Calculated properties

With r2SCAN+rVV10, we obtain for the etch step (*O)SiF3 + CH3F(g) → *OCH3 + SiF4(g) (CH3F breaking the last Si-O back bond; once the site has reacted with 2 HF) on OH-functionalized amorphous SiO2 at 4.1 OH/nm² (at the silicon atom originally bound to fluorine at 1.56, 1.57 and 1.57 Å and to oxygen at 1.60 Å, with the 1.60 Å bond being cleaved, 1.45 nm² slab model) (remark: not checked against measurements; one patch of a glass that a learned potential made; one site of one small amorphous model; the surface is metastable, as it has a lower form) a binding energy of the reactant to the surface (negative if bound) of -0.41 eV, a reaction energy from separated reactants to separated products of 0.12 eV, a reaction energy from separated reactants to separated products at the most favorable site found of -0.08 eV and an energy of reaction from infinitely separated reactants to surface-bound products prior to desorption of -0.27 eV. Calculations on randomly placed F atoms on Ir sites in AlIr [Pm-3m] (2.8 defects per 100 lattice sites, i.e. 6% of the Ir sublattice) with PBEsol (remark: many defects may have changed form on relaxing) yield a volumetric mass density of 13.0 g cm⁻³ and a (V − V_perfect)/V_perfect at equal number of lattice sites (uncertainty ≥ 0.5 pp) of -0.1 %.